DFT results

r2SCAN meta-GGA run on Ta17SbN30 (Amm2), (031) surface finished: specific surface energy = 1.28 J/m2
r²SCAN+rVV10 run on InSbSe3 (P21/m) finished: incompressibility = 35 GPa